Calculated properties

| compound | symmetry | case | method | E_sol(Hf_Ta) [eV] | enthalpy of solution of Hf substituting for Ta at the solubility limit [eV] | change in supercell volume on replacing one tantalum atom with hafnium [Å³] |
|---|---|---|---|---|---|---|
| Ta3SiB4 | P-6m2 | Hf as a dilute alloying solute | r2SCAN | -2.27 | 0.02 | 2.1 |